Simulation summary

| compound | symmetry | system | theory | remark | ¹²¹Sb HFC tensor principal value closest to zero [MHz] | intermediate-magnitude principal value of the ¹²¹Sb hyperfine tensor [MHz] | largest-magnitude principal component of A(¹²¹Sb) [MHz] |
|---|---|---|---|---|---|---|---|
| diamond cubic Si | Fd-3m | S on Si's site next to Sb on Si's site, charge 0, spin 1/2, about C3v symmetry, nucleus: Sb with 3 Si at 2.54 Å, part of the defect, 3.87 Å from the atom with the most spin | hybrid DFT (HSE06) | the cell is far too small for this state; rough, as it's sensitive to the k-mesh; the isotropic part lacks core polarization | 287 | 287 | 291 |